Simulation summary

| formula | symmetry | case | method | remark | electron effective mass [electron masses] | experiment |
|---|---|---|---|---|---|---|
| BeZnS2 | P-4m2 | -1.2% uniaxial strain along [001] | SCAN | doubtful | 0.40 | - |
| aluminum nitride | - | (10-10)-plane biaxial strain: -0.5% | PBE+D3(BJ) | - | 0.32 | - |
| ordered Mg0.75Cd0.25Te | Cm | - | GGA-PBE | - | 0.15 | - |
| TlYS2 | R-3m | - | GGA-PBE | doubtful | 0.99 | - |
| ordered Mg0.5Zn0.5Te | P-4m2 | - | WC | - | 0.13 | - |
| B1 strontium sulfide | - | - | LDA (VWN) | - | 0.40 | - |
| NaPCO | R3m | - | LDA | - | 1.34 | - |
| zinc selenide | - | (001)-plane biaxial strain: +1.5% | r2SCAN+D3(BJ) | - | 0.13 | unstrained ZnSe (zincblende, F-43m): electron mass = 0.145 m_e (300 K) |